Calculated properties

1. Mg2SnCN4 (space group P-3m1, No. 164): r2SCAN ε_∞ (r2SCAN) 4.75
2. Bi2YCs3 (space group Ibam, No. 72): r2SCAN ε_∞ (r2SCAN) 5.84
3. TiGaLiGeO6 (space group Cm, No. 8): r2SCAN ε_∞ (r2SCAN) 4.32
4. BeGe4Te5 (space group P3m1, No. 156): r2SCAN ε_∞ (r2SCAN) 24.83
5. In4LaRbI8 (space group I-4, No. 82): r2SCAN ε_∞ (r2SCAN) 5.75
6. Ga2Ba4NaB8O18Br3 (space group P4_2nm, No. 102): r2SCAN ε_∞ (r2SCAN) 2.96
7. BiMg2BaSb (space group P3m1, No. 156): r2SCAN ε_∞ (r2SCAN) 9.57
8. Sb2Se5 (space group Ama2): r2SCAN ε_∞ (r2SCAN) 8.64
9. SnTiZrPbO6 (space group R3m, No. 160): r2SCAN ε_∞ (r2SCAN) 5.99
10. Nb6HfBaK3Rb3O21 (space group P1, No. 1): r2SCAN ε_∞ (r2SCAN) 4.84
11. B2AsP (space group I-42d, No. 122): r2SCAN ε_∞ (r2SCAN) 9.12
12. gallium(III) arsenide: r2SCAN ε_∞ (r2SCAN) 11.64 [measured: electronic permittivity = 10.6 (linear fit below 600 K, extrapolated to 0 K)]
13. Y2W3O12 (space group Pba2): r2SCAN ε_∞ (r2SCAN) 3.10
14. half-Heusler SnIrTa: r2SCAN ε_∞ (r2SCAN) 16.60
15. cubic pyrochlore yttrium digermanate: r2SCAN ε_∞ (r2SCAN) 4.08
16. orthorhombic barium silicide: r2SCAN ε_∞ (r2SCAN) 10.32
17. Ga2MgGeN4 (space group Cmc2_1, No. 36): r2SCAN ε_∞ (r2SCAN) 5.09
18. delafossite-type copper tantalum nitride: r2SCAN ε_∞ (r2SCAN) 13.37
19. Cs2HfO3 (space group Cmcm): r2SCAN ε_∞ (r2SCAN) 3.28
20. TiHfZn2N4 (space group Pc, No. 7): r2SCAN ε_∞ (r2SCAN) 8.74
21. lithium metavanadate (space group P2_1/c, No. 14): r2SCAN ε_∞ (r2SCAN) 3.63
22. Cd5P2I4 (space group C222): r2SCAN ε_∞ (r2SCAN) 5.76
23. cinnabar-type mercuric selenide: r2SCAN ε_∞ (r2SCAN) 9.93 [measured: HgSe (zincblende, F-43m): electronic permittivity = 15.9]
24. zinc carbodiimide (space group P4_2/mmc, No. 131): r2SCAN ε_∞ (r2SCAN) 3.56
25. GaAl3Sb4 (space group P-43m): r2SCAN ε_∞ (r2SCAN) 11.19
26. B3 zinc(II) oxide: r2SCAN ε_∞ (r2SCAN) 4.51 [measured: ZnO (P63mc): electronic permittivity = 3.7]
27. Ti2Sc6O13 (space group Amm2, No. 38): r2SCAN ε_∞ (r2SCAN) 4.25
28. KCsSb (space group R-3m, No. 166): r2SCAN ε_∞ (r2SCAN) 6.25
29. PbC2NH8I2Br (space group P1, No. 1): r2SCAN ε_∞ (r2SCAN) 4.44
30. ordered Mg0.75Hg0.25Se (space group P-43m, No. 215): r2SCAN ε_∞ (r2SCAN) 5.33
31. ZnCdSi2As2P2 (space group P1, No. 1): r2SCAN ε_∞ (r2SCAN) 10.41
32. ZnHgCuAgBr6 (space group C2, No. 5): r2SCAN ε_∞ (r2SCAN) 4.97